DFT results

Within MS0, orthorhombic Al₂GaIn₃As₆ (space group C222) is found to have a harmonic average of the effective mass of holes over crystal directions of 0.132 m₀.
Within GFN1-xTB (tight binding), tetragonal Ti₄N₃ (space group I4/mmm) (under 10 GPa) is found to have a volume per atom of 10.0 Å3/atom.